First-principles data

Crystal & Case & Functional & Result \\
\hline
intermediate in the aqueous cleavage of the Si-C bond of SiF-CH2 at a corner of the cage Si4(CH2)6, whose other corners bear H (a cluster model of SiC) by HF2⁻ & 3 further explicit waters, etchant at 1 mol/L, associative path; at this point: adduct & B3LYP-D4/C-PCM & Si-C distance (bond to the leaving group) 1.958 Å \\
intermediate in the aqueous cleavage of the Si-C bond of Si(OSiH3)(OH)2-CH3 (a cluster model of a low-k organosilicate) by F⁻ & 3 further explicit waters, etchant at 1 mol/L, associative path; at this point: adduct & B3LYP-D4/C-PCM & Si-C distance (bond to the leaving group) 1.876 Å; Si-F distance (new bond) 1.801 Å; angle between the new bond and the bond to the leaving group 90 degrees \\
gaseous Si(vinyl)F2⁺ & singlet, cation of: difluoro(vinyl)silicon & ωB97X-D3(BJ) & Si-C distance (center to ligand) 1.774 Å; Si-F distance (center to ligand) 1.540 Å; smallest C-Si-F angle 122 degrees; largest C-Si-F angle 124 degrees; F-Si-F angle 114 degrees \\
third intermediate in the aqueous cleavage of the Si-C bond of Si(OH)F2-CH2SiH3 (a cluster model of SiC or SiCO) by HF2⁻ & 3 further explicit waters, etchant at 1 mol/L, associative path; at this point: adduct & B3LYP-D4/C-PCM & Si-C distance (bond to the leaving group) 1.904 Å \\
second transition state in the aqueous cleavage of the Si-C bond of Si(OH)3-CH2SiH3 (a cluster model of SiC or SiCO) by F⁻ & 3 further explicit waters, etchant at 1 mol/L, associative path; at this point: Si-C breaks and H transfer & B3LYP-D4/C-PCM & Si-C distance (bond to the leaving group) 2.790 Å; magnitude of the imaginary frequency 291 cm-1 \\
transition state of the gas-phase reaction Al(CH3CH(CH3)O)(CH3)2 + Si(OH)(OSiH3)3 → Al(CH3CH(CH3)O)(CH3)(OH) + Si(CH3)(OSiH3)3 & singlet path; second reactant: a molecular model of a lone silanol; surface modeled: silica & ωB97X-D3(BJ) & Si-C distance (forming bond) 1.98 Å; Si-C Mayer bond order (forming bond) 0.92 \\
Nb(CH₃)₃Cl₂ + SiH₂Cl₂ → Nb(CH₃)₂Cl₃ + SiH₂ClCH₃ ligand-exchange transition state in the gas phase & singlet pathway & ωB97X-D3(BJ) & Si-C distance (forming bond) 2.42 Å; Si-C Mayer bond order (forming bond) 0.34 \\
intermediate in the aqueous cleavage of the Si-C bond of SiF3-CH3 (a cluster model of a low-k organosilicate) by OH⁻ & no further explicit waters, etchant at 1 mol/L, associative path; at this point: adduct & B3LYP-D4/C-PCM & Si-C distance (bond to the leaving group) 1.871 Å; Si-O distance (new bond) 1.684 Å; angle between the new bond and the bond to the leaving group 124 degrees \\
transition state of the gas-phase reaction CoCp(CO)2 + Si(CH3)(OSiH3)3 → Co(CH3)(CO)2 + Si(OSiH3)3(cyclo[CHCHCHCHCH]) & singlet path, step 1 of 2; second reactant: a molecular model of a methyl; surface modeled: a low-k organosilicate & ωB97X-D3(BJ) & Si-C distance (bond that the reaction forms) 3.00 Å; Si-C Mayer bond order (bond that the reaction forms) 0.07 \\
second transition state in the aqueous cleavage of the Si-C bond of SiF3-CH3 (a cluster model of a low-k organosilicate) by HF with H3O⁺ & 3 further explicit waters, etchant at 1 mol/L, its parts already together, associative path; at this point: Si-O forms, Si-C breaks and H transfer & B3LYP-D4/C-PCM & Si-C distance (bond to the leaving group) 2.021 Å; magnitude of the imaginary frequency 1017 cm-1; Si-O distance (forming bond) 3.017 Å; angle between the forming bond and the bond to the leaving group 59 degrees \\
entrance-channel complex of the gas-phase Al(CH₃)₃ + SiF(OSiH₃)₃ → Al(CH₃)₂F + Si(CH₃)(OSiH₃)₃ reaction & singlet; second reactant: a molecular model of a fluoride; surface modeled: silica & ωB97X-D3(BJ) & Si-C distance (bond that the reaction forms) 3.39 Å; Si-C Mayer bond order (bond that the reaction forms) 0.04 \\
gaseous SiMeI2⁺ & singlet, cation of: diiodo(methyl)silicon & ωB97X-D3(BJ) & Si-C distance 1.828 Å; Si-I distance (center to ligand) 2.316 Å; smallest C-Si-I angle 120 degrees; largest C-Si-I angle 121 degrees; I-Si-I angle 119 degrees \\
intermediate in the aqueous cleavage of the Si-C bond of Si(OH)3-CH2SiH3 (a cluster model of SiC or SiCO) by water & 4 further explicit waters, in pure water, associative path; at this point: adduct & B3LYP-D4/C-PCM & Si-C distance (bond to the leaving group) 1.886 Å \\
first transition state in the aqueous cleavage of the Si-C bond of Si(OH)3-CH2SiH3 (a cluster model of SiC or SiCO) by OH⁻ & 1 further explicit water, etchant at 1 mol/L, associative path; at this point: Si-O forms and H transfer & B3LYP-D4/C-PCM & Si-C distance (bond to the leaving group) 1.868 Å; magnitude of the imaginary frequency 204 cm-1; Si-O distance (forming bond) 2.344 Å; angle between the forming bond and the bond to the leaving group 86 degrees \\
the first transition state in the aqueous cleavage of the Si-C bond of Si(OH)3-CH2SiH3 (a cluster model of SiC or SiCO) by HF2⁻ & 4 further explicit waters, etchant at 1 mol/L, associative path; at this point: Si-F forms & B3LYP-D4/C-PCM & Si-C distance (bond to the leaving group) 1.853 Å; magnitude of the imaginary frequency 165 cm-1; Si-F distance (forming bond) 2.296 Å; angle between the forming bond and the bond to the leaving group 85 degrees \\
the first intermediate in the aqueous cleavage of the Si-C bond of Si(OSiH3)3-CH3 (a cluster model of a low-k organosilicate) by NH2O⁻ & 3 further explicit waters, etchant at 1 mol/L, associative path; at this point: adduct & B3LYP-D4/C-PCM & Si-C distance (bond to the leaving group) 1.881 Å \\